Simulation summary

* wurtzite aluminium nitride, gold substituting for aluminum, charge 0, spin 1, about C1 symmetry, nucleus: Al with 4 N at 1.87 to 1.90 Å, 3.14 Å from the atom with the most spin: HSE06 (remark: the isotropic part lacks core polarization) principal ²⁷Al hyperfine value (smallest in size) -5.62 MHz, principal ²⁷Al hyperfine value (middle in size) -6.26 MHz, principal ²⁷Al hyperfine value (largest in size) -6.85 MHz
* α-aluminum(III) oxide, complex formed by nitrogen substituting for oxygen and fluorine substituting for oxygen, charge +1, spin 1/2, about C1 symmetry, nucleus: Al with 5 O at 1.82 to 2.03 Å and 1 N at 2.10 Å, 2.1 Å from the atom with the most spin: HSE06 (remark: the isotropic part lacks core polarization) principal ²⁷Al hyperfine value (smallest in size) 3.19 MHz, principal ²⁷Al hyperfine value (middle in size) 3.32 MHz, principal ²⁷Al hyperfine value (largest in size) 16.6 MHz